Simulation summary

Task: estimate the rev-vdW-DF2//r2SCAN+rVV10 result for the removal of one surface atom as SiCl4(g) on α-quartz SiO2(10-10) with 7.6 vicinal silanols per nm², after replacing 7.6 OH per nm² by Cl (1.31 nm² cell) (remark: not checked against measurements; an upper bound).
Answer: lowest-energy removal cost among the sites examined, any ligands taken off the surface 3.72 eV

Task: estimate the r2SCAN+rVV10//rev-vdW-DF2 result for Si2H6 adsorbed on Si-terminated TaSi2(10-12) precovered with 11.8 Si per nm² (1.53 nm² cell) (remark: the same calculation in rev-vdW-DF2 missed its lab check on clean surfaces; an adsorbate has partly split; it may split as it lands; it binds differently on the clean surface).
Answer: E_ads − E_ads(clean surface), positive if weaker 1.14 eV

Q: What does DD-PBE0 on HSE06 geometries give for Se on N's site in wurtzite AlN (P63mc) (charge 0, spin 1/2, about Cs symmetry, nucleus: Al with 3 N at 1.88 to 1.89 Å, 1 Se at 2.36 Å and 2 Al at 2.62 to 2.64 Å, with the most spin) (remark: rough, as it's sensitive to the k-mesh)?
A: The e²qQ/h of ²⁷Al is 3.73 MHz.

Task: estimate the r2SCAN+rVV10 with HSE06 band edges result for interstitial hydrogen in clausthalite (lead selenide) (remark: a charge may not be stable; this method missed its lab check).
Answer: highest stable defect charge state 1 e and minimum stable charge state -1 e

Q: What does RPBE//rev-vdW-DF2 give for chlorine loss from adsorbed SiHCl3 (SiHCl3* → SiHCl2* + Cl*) on the Si-terminated C54-TiSi2(111) slab carrying 4.4 preadsorbed CH3CH(CH3)O/nm² (1.36 nm² cell) (remark: not checked against measurements; the surface itself rearranges; the layer rearranges into a lower form than its reference; the layer rearranges into a higher form than its reference, and a lower one may exist; an adsorbed state may be short-lived; the layer has a lower arrangement that the search missed; the search may have missed a lower arrangement of the layer)?
A: The reaction energy for separately adsorbed reactants and products is 2.13 eV.

Task: estimate the ωB97X-D3(BJ) result for gaseous Ru(vtms)(CO)3⁻ (doublet, rearranged, anion of: tricarbonyl(vinyltrimethylsilane)ruthenium).
Answer: Hirshfeld charge on Ru 0.21 e and net Hirshfeld spin population at the Ru site 0.56

Q: What does r2SCAN+rVV10 give for a loss peak (mostly the N-H stretch of hydrogen-bonded NH bonded to two Si) in the infrared difference spectrum (after less before, reacting groups only, field normal to the surface, 20 cm-1 line width) of the step O-H* + SiMe3(NMe2) → O-SiMe3* + HNMe2 on OH/NH-terminated β-Si3N4(0001) (6.0 OH nm⁻², 6.0 NH nm⁻²) (1.5 nm² cell) (remark: not checked against measurements; the product may have lower forms)?
A: The magnitude of the negative IR difference peak per cell, as the intensity of one line of equal height is 10 km/mol.

Q: What does HISS give for interstitial O near the interface of amorphous Al2O3 on amorphous In3GaZn2O8 (2.8 Å into the amorphous In3GaZn2O8 from interface 1, bonded to 1 In + 1 O + 1 Zn at charge +2, bonded to 1 Al + 2 In + 1 Zn at charge -2, Fermi level at the VBM of amorphous In3GaZn2O8, against O2 molecules) (remark: one site in one model; its depth differs with its charge; not checked against measurements)?
A: The ΔEf, charge state -1 is 3.47 eV and the ΔEf, charge state -2 is 4.67 eV.

Task: estimate the LAK on r2SCAN geometries result for an O atom (bonded to 2 In and 1 Ga at 1.91 to 2.13 Å) in a-InGaZnO (In:Ga:Zn = 3:1:1) (defect-free, quenched sample 5) (remark: such values missed their lab check; a learned potential made the glass).
Answer: ¹⁷O quadrupolar coupling constant C_Q 5.19 MHz

Task: estimate the RPBE result for Ge dopant at the fcc-Cu Σ17[001](410) STGB (one solute atom per 0.79 nm²) (remark: only its sign in r2SCAN was checked against measurements).
Answer: Rice-Wang embrittlement energy per solute atom, signed negative for embrittlers and positive for cohesion enhancers, solute not redistributed after cleavage -0.36 eV

Task: estimate the r2SCAN on r2SCAN+rVV10 geometries result for a Zr atom (in C9H17N2Zr; bonded to 2 N and 5 C, and to 2 O of the surface) of the adsorbed product of the step O-H* + ZrCp(NMe2)3 → O-Zr(C5H5)(NMe2)2* + HNMe2 on hydroxyl-covered monoclinic HfO2(-111) with OH densities of 2.3 nm⁻² (terminal) and 2.3 nm⁻² (bridging) (coverage 0.76 per nm²) (remark: the product may have lower forms).
Answer: Zr Bader charge (ground state) 2.36 e, QTAIM charge of Zr in the presence of the core hole, including the hole's charge 2.24 e and ΔN_Bader of the adsorbate (core-hole state minus ground state, overestimates charge transfer) 0.38

Task: estimate the rev-vdW-DF2 result for gaseous La(C9H15O2)3(bipy) (C9H15O2 has SMILES CC(C)C(=O)C=C([O-])C(C)C) (from the crystal with space group P-1, 4 formula units per primitive cell, hypothetical packing copied from the Er analogue).
Answer: dipole moment 6.29 D, La-O bond length (avg.) 2.452 Å and La-N bond length (avg.) 2.740 Å

Task: estimate the HSE06 hybrid DFT result for Cr on W's site in free-standing monolayer 2H-WTe2 (remark: such values missed their lab check).
Answer: transition level ε(0/1+) measured from the VBM -0.12 eV, donor ionization energy (0/1+) 1.64 eV, position of the +1/0 defect transition level relative to E_vac -5.11 eV, acceptor ionization energy (1−/0) 1.11 eV, transition level ε(1−/0) measured down from the CBM 0.42 eV and position of the 0/-1 defect transition level relative to E_vac -3.89 eV

Q: What does harmonic transition-state theory on r2SCAN+rVV10//rev-vdW-DF2 give for the dissociation of adsorbed Al(CH3)2Cl into adsorbed Al(CH3)2 and Cl on the Br-covered, Al-terminated Al3Ti(110) surface (8.6 Br nm⁻²) (1.4 nm² cell) (remark: the same calculation in rev-vdW-DF2 missed its lab check on clean surfaces' barriers; the surface itself rearranges; the layer rearranges into a lower form than its reference; the layer has a lower arrangement that the search missed; counts from the reactant's rearranged layer; the top may be too high, as its layer is in a higher form than the reactant's; may include a further rebuilding of the surface; may be too fast, as any rise to the separated fragments isn't counted)?
A: The decadic logarithm of the forward rate coefficient in s⁻¹ at 200 °C is -4.5, the decadic logarithm of the forward rate coefficient in s⁻¹ at 300 °C is -1.7 and the decadic logarithm of the forward rate coefficient in s⁻¹ at 400 °C is 0.2.

Q: What does r2SCAN on HSE06 geometries give for the sulfur–magnesium complex (S_C–Mg_C) in diamond (carbon) (charge -1, spin 1/2, about Cs symmetry, nucleus: C with 3 C at 1.47 to 1.52 Å and 1 Mg at 1.80 Å, 2.61 Å from the atom with the most spin) (remark: this charge is never the stable one; probably depends on the cell's size)?
A: The Voronoi spin population of the atom is 0.024 electrons.

Q: What does r2SCAN meta-GGA give for Sb on Zr's site in amorphous Zr41Si11N48 (mean over sites) (remark: not checked against measurements; a learned potential made the glass; some hops differ from the host atom's; only 2 sites gave a value; sites were chosen for an easy hop of the host's atom)?
A: The binding energy to a neighboring Zr vacancy (positive = attractive) is -0.63 eV and the relative activation energy for vacancy hopping vs Zr (barrier difference less binding) is -1.23 eV.

Task: estimate the transition-state theory with Eckart tunneling on r2SCAN-D4//ωB97X-D3(BJ) result for the protonolysis reaction Sn(CH3)3I(g) + HI(g) → Sn(CH3)2I2(g) + CH4(g) (remark: the same calculation in ωB97M-V missed its lab check on rates).
Answer: log₁₀[k∞(100 °C)/(cm³ molec⁻¹ s⁻¹)] -22.5, log₁₀[k∞(200 °C)/(cm³ molec⁻¹ s⁻¹)] -20.7, log₁₀[k∞(300 °C)/(cm³ molec⁻¹ s⁻¹)] -19.5 and log₁₀[k∞(400 °C)/(cm³ molec⁻¹ s⁻¹)] -18.6

Q: What does HSE06 on r2SCAN geometries give for an O atom (bonded to 2 Ga and 1 Zn; to 1 Ga and 2 Zn without the defect; 3.42 Å from the defect) at interstitial H (charge +1; as a hydroxyl; nearest metals Ga at 2.3 Å, Ga at 2.6 Å, Ga at 2.7 Å, Ga at 3.1 Å and Ga at 3.3 Å) in amorphous GaZnO_x (Ga/Zn = 2/1) (remark: such values missed their lab check; a learned potential made the glass; includes a lasting rearrangement of the glass)?
A: The ¹⁷O quadrupolar coupling constant C_Q is 6.34 MHz.

Task: estimate the B2GP-PLYP-D3(BJ)//ωB97X-D3(BJ) result for electron-attachment-induced dissociation of gaseous NbCl5·THF into NbCl4·THF and a free Cl⁻ ion (thf: tetrahydrofuran) (remark: not checked against measurements).
Answer: thermochemical threshold Eth(0 K) -0.48 eV

Q: What does r2SCAN+rVV10 give for a short-circuited Al(111)/wurtzite Al0.67Sc0.33N(0001)/Al(111) capacitor (8 cation planes thick, ordered alloy with zigzag chains of the rarer cation, fcc Al strained to fit the film, abrupt single-domain model, polarized from bottom to top, with one N vacancy in the outermost layer at the bottom interface, one per 55 Å², neutral cell, planes counted from the interface that the polarization points away from) (remark: not checked against measurements; an electrode reconstructed)?
A: The defect-induced band shift in cation layer 1 with respect to the Fermi level is -0.26 eV, the defect-induced band shift in cation layer 2 with respect to the Fermi level is -0.04 eV, the defect-induced band shift in cation layer 3 with respect to the Fermi level is -0.01 eV, the defect-induced band shift in cation layer 4 with respect to the Fermi level is -0.01 eV, the defect-induced band shift in cation layer 5 with respect to the Fermi level is 0.00 eV and the defect-induced band shift in cation layer 6 with respect to the Fermi level is 0.01 eV.

Task: estimate the PBEsol ΔSCF on r2SCAN geometries result for an O atom (bonded to 2 Hf at 2.01 to 2.02 Å and 1 Ti at 2.13 Å; 2.9 Å from the defect's centre; 2.1 Å into the monoclinic HfO2(001) from the electrode's outer plane) at interstitial C (0.5 Å outside the electrode's outer plane) in a stack of monoclinic HfO2(001) slab confined between the (001) faces of two Ti3AlC electrodes (remark: atoms' shifts narrowly missed their lab check; one small model of the interface; the stack's own moments are left out; the oxide's binding energies are probably too high).
Answer: Fermi-level-referenced O 1s binding energy (calibrated with one measured line) 530.90 eV

Q: What does r2SCAN+rVV10 give for an α-In2Se3-type monolayer of In2SSe2 (S-In-Se-In-Se from the bottom) (the polar form is the one with its fourfold metal below, uniform polarization reversal at fixed lattice, at the transition state) (remark: not checked against measurements)?
A: The distance from 6-fold coordinated indium to the nearest sulfur atom is 2.54 Å, the maximum In–S bond length for In with coordination number 6 is 2.59 Å, the distance from 6-fold coordinated indium to the nearest selenium atom is 2.82 Å, the maximum In–Se bond length for In with coordination number 6 is 3.05 Å, the distance from 4-fold coordinated indium to the nearest selenium atom is 2.52 Å and the maximum In–Se bond length for In with coordination number 4 is 2.64 Å.

Q: What does LAK on r2SCAN geometries give for a Zn atom (bonded to 5 O; 3.20 Å from the defect) at interstitial H (charge -1; as H on metal; nearest metals Zn at 1.6 Å, Zn at 1.8 Å, Zn at 3.0 Å, Zn at 3.0 Å and Zn at 3.2 Å) in amorphous GaZnO_x (Ga/Zn = 1/5) (remark: such values missed their lab check; a learned potential made the glass; usually not the lowest form at this charge)?
A: The ⁶⁷Zn NMR quadrupolar coupling parameter C_Q is -10.2 MHz.

Task: estimate the r2SCAN on HSE06 geometries result for Pt on Si's site next to Zn on Si's site in diamond cubic Si (Fd-3m) (charge -1, spin 1/2, about Cs symmetry, nucleus: Si with 1 Pt at 2.34 Å and 3 Si at 2.35 to 2.36 Å, 2.34 Å from the atom with the most spin) (remark: sensitive to the k-mesh; rough, as it's sensitive to the k-mesh; the isotropic part lacks core polarization).
Answer: ²⁹Si isotropic hyperfine coupling constant -86.0 MHz and anisotropic ²⁹Si hyperfine constant b (A∥ = a + 2b) -20.5 MHz